DFT results

Task: estimate the r2SCAN on r2SCAN+rVV10 geometries result for intact adsorbed HCl on (0001) face of ruthenium with 25% of its hcp hollows filled by oxygen in a 2×2 superstructure (0.99 nm⁻² coverage) (remark: at best metastable, as a reacted form is lower).
Answer: work function after adsorption 4.90 eV

Task: estimate the r2SCAN on r2SCAN+rVV10 geometries result for intact adsorbed SiMe3Cl on pristine molybdenum (110) substrate (0.89 nm⁻² coverage) (remark: at best metastable, as a reacted form is lower).
Answer: work function after adsorption 3.50 eV